At the r2SCAN level, the cubic zinc peroxide(110) surface (6.9 Å film) shows a surface formation energy of 1.44 J m⁻². At the HSE06 level, Pd6PtRh (P4/mmm, no. 123) shows an electronic density of states near the Fermi level (within about 0.4 eV) of 1.137 states/eV per atom. At the HSE12 level, a neutral bismuth vacancy (5-fold site) in a sheet of bismuth telluride (Bi2Te3) (30-atom cell) shows an electron affinity of 3.91 eV. At the r2SCAN level, Cd2HgMg3S8Zn2 (C2, no. 5) shows a theoretical band gap Eg of 2.14 eV. According to r2SCAN, the GeSe3Sn2(11-20) surface (P3m1, no. 156) (8.2 Å film) has an electron affinity of 3.81 eV. At the LDA level, the GaNZr2(11-20) surface (R3m, no. 160) (9.7 Å film) shows an electronic density of states near the Fermi level (within about 0.2 eV) of 0.623 states/eV per atom. According to PBEsol, the N2TiW(11-20) surface (P3m1, no. 156) (6.1 Å film) has a workfunction of 3.64 eV. According to vdW-DF3-opt2, the Ga3RuZr2(10-10) surface (P63/mmc, no. 194) (9.0 Å film) has an electronic density of states near the Fermi level (within about 0.2 eV) of 0.884 states/eV per atom. At the MACE-MPA-0 (machine-learned potential) level, the (010) surface of indium niobate (InNbO4) (P2/c, no. 13) (5.8 Å film) shows a surface formation energy of 0.72 J m⁻². According to HSE06, BiNb2O8Y (I-4, no. 82) has an E_f of -2.77 eV atom⁻¹. At the r2SCAN level, the FeSbZr(11-20) surface (P63mc, no. 186) (4.3 Å film) shows a net spin moment of 0.79 Bohr magnetons per atom. At the r2SCAN level, the Pd5Pt4Zn4(110) surface (I4/m, no. 87) (20.5 Å film) shows a surface formation energy of 1.82 J m⁻². According to r2SCAN, Sc2TiGa9 (P4/mmm) has a lattice parameter a of 4.030 Å and a unit-cell parameter c of 12.10 Å. At the vdW-DF3-opt2 level, a slab cut parallel to the (100) plane of CuHfPd2 (about 8 Å thick ({110} on the underlying tetragonal axes), with Ni for the outermost Cu) shows a workfunction of 4.59 eV. At the PBEsol level, Ge2Mo3SiTi3 (P-62m, no. 189) shows an elastic stiffness c33 of 272.2 GPa, an elastic stiffness c44 of 85.09 GPa, a polycrystalline Poisson's ratio ν (Hill average) of 0.313, a longitudinal sound speed in the polycrystalline material of 6.328 km/s, a speed of sound (shear waves, polycrystal) of 3.302 km/s and a Debye characteristic temperature from elastic data of 444.8 K. According to PBEsol, AuNi4Sc (F-43m, no. 216) has a bulk elastic modulus of 188 GPa.